Computed values

With DFT (PBE), we obtain for KLiAu2S2 in Amm2 (-0.8% biaxial strain in the (001) plane) a mean atomic volume of 26.4 A^3/atom.